{"compound": "InGaZnO4 (amorphous)", "system": "O atom (bonded to 2 In and 2 Zn; 2.93 Å from the defect) at interstitial H (charge -1; as a hydroxyl; nearest metals Zn at 2.4 Å, Zn at 2.4 Å, Zn at 2.4 Å, Zn at 2.9 Å and Zn at 3.0 Å)", "method": "r²SCAN", "remark": "not checked against measurements; a learned potential made the glass; metals trap two of the electrons, and in HSE06 such forms are almost never as stable as charge +1; includes a lasting rearrangement of the glass; without the cell's charged background, about 0.2 eV higher per unit of positive charge; with the core hole its sign may differ", "initial-state O 1s binding-energy shift (relative to its element's mean in the defect-free film) [eV]": -0.09, "initial-state O 1s binding-energy shift (relative to the same atom without the defect) [eV]": 0.00}